Task: estimate the r2SCAN+rVV10 result for an adatom of Pd on free-standing monolayer h-BN (remark: not checked against measurements).
Answer: binding energy of the free neutral atom to the sheet (positive if bound) 1.29 eV